Calculated properties

r2SCAN meta-GGA run on amorphous InGaZnO4 (cooled at 3 K/ps), 24 Ga atoms, defect-free, quenched sample 2 (remark: not checked against measurements; a learned potential made the glass) finished: initial-state ΔBE(Ga 1s), avg. of the 21 atoms bonded to 4 O vs. avg. of all Ga = 0.02 eV, initial-state ΔBE(Ga 1s), avg. of the 3 atoms bonded to 5 O vs. avg. of all Ga = -0.14 eV